Computed values

When PrH2I in R-3m is calculated with r2SCAN+rVV10, the electron density of states mass is 3.7 m_e, the effective density of conduction states at 300 K is 1.8e+20 per cm³, the distance to the next conduction band is 0.37 eV, the hole mass is 0.41 m_e, the hole density of states mass is 0.66 m_e and the effective density of valence states at 300 K is 1.4e+19 per cm³.
We ran r2SCAN+rVV10 on GaTh5Se4 in I4/m and found that its reflectance (450 nm) is 35 %, its reflectance (550 nm) is 42 %, its reflectance (633 nm) is 52 % and its reflectance (650 nm) is 53 %.
When MnRuAs4 in P2/m is calculated with DFT (r2SCAN), the elastic constant (C46) is 3.3 GPa.
When Na2Pt(BO3)2 in R-3 is calculated with DFT (r2SCAN), the mean electron effective mass is 2.60 m_e.
When BaZn(SeO4)2 in R-3 is calculated with DFT (r2SCAN), the formation energy is -1.43 eV/atom.
We ran r2SCAN+rVV10 on CaLa2GaN in P4/mmm and found that its nearest neighbours (Ca–N) is 2.41 Å, its nearest neighbours (La–N) is 2.53 Å and its nearest neighbours (La–Ga) is 3.49 Å.
We ran r2SCAN+rVV10 on TbAgTe2 in P-42_1m and found that its elastic constant (C11) is 69.7 GPa, its elastic constant (C12) is 33.6 GPa, its elastic constant (C13) is 38.6 GPa, its elastic constant (C33) is 64.5 GPa, its elastic constant (C44) is 27.4 GPa and its elastic constant (C66) is 39.2 GPa.
When HfCuAu in I4mm is calculated with DFT (r2SCAN), the unscreened plasma energy of free electrons is 3.39 eV, the least unscreened plasma energy over polarisations is 2.85 eV, the lowest plasmon is 11.77 eV, the sunlight absorbed by an opaque piece is 49 %, the daylight through a 10 nm film is 21 % and the width of hyperbolic range is 0.00 eV.